DFT results

Compound, Symmetry, Case, Method, Remark, Result
Ba2 Cr2 O8 Sr1, R3m, -, v2-sregTM, -, average DOS within approximately ±0.4 eV of the Fermi level 0.390 states/eV per atom; spin polarization around the Fermi energy 99.99 %; maximum local spin moment 0.948 μ_B
Mo3 Nb1 S3 Se5, Cm, -, mBEEF, -, average DOS within approximately ±0.4 eV of the Fermi level 0.322 states/eV per atom
Ir2 Ti1 V1 Y1, F222, -, HSE06 hybrid DFT, -, average DOS within approximately ±0.4 eV of the Fermi level 0.526 states/eV per atom
Nb2 S8 Ta1 W1, Pmm2, "P_{S} center (next to 1 Nb and 2 Ta), 1 of 16 replaced", GAM, -, average DOS within approximately ±0.4 eV of the Fermi level 0.538 states/eV per atom
Pt2CuAl, P4/mmm, "Co substituting for Cu, 1 in 8", r2SCAN meta-GGA, -, average DOS within approximately ±0.4 eV of the Fermi level 0.251 states/eV per atom; spin polarization around the Fermi energy -16.62 %; total spin magnetic moment of the cell 1.855 μ_B; maximum local spin moment 1.985 μ_B
Cu3 Li1 Mn1 Se4, P-43m, "neutral Mn_{Li} center, 36-atom host supercell", DFT-LDA, -, average DOS within approximately ±0.4 eV of the Fermi level 0.408 states/eV per atom; spin polarization around the Fermi energy 77.59 %; total spin magnetic moment of the cell 18 μ_B; maximum local spin moment 3.741 μ_B
C2 Ta1 Ti3, P6_3/mmc, -, HSE06 hybrid DFT, -, average DOS within approximately ±0.4 eV of the Fermi level 0.453 states/eV per atom
Au1 Sb1 Sn2, R3m, "neutral Sn_{i} center, 28-atom host supercell", MS-B86bl, "doubtful: the cell, or its vacuum, may be too small for this result", average DOS within approximately ±0.4 eV of the Fermi level 0.441 states/eV per atom